Calculated properties

amorphous InGaZnO4, O atom (bonded to 2 Ga and 1 Zn at 1.84 to 1.95 Å), defect-free, quenched sample 6 / r2SCAN with semicore states (remark: such values missed their lab check; a learned potential made the glass) / ¹⁷O C_Q: 3.75 MHz